First-principles data

compound & space group & case & theory & result \\
\hline
Rb4MnBr6 & R-3c & neutral H interstitial, 44-atom cell, from the pure elements & GGA-PBEsol & formation energy 1.05 eV \\
CoNi2Cu3Al6 & Cmmm & neutral Al vacancy (14-fold site), 24-atom cell & r²SCAN & mean outward shift of the defect site's first shell of neighbours -0.043 Å; largest shift of a host atom 0.195 Å \\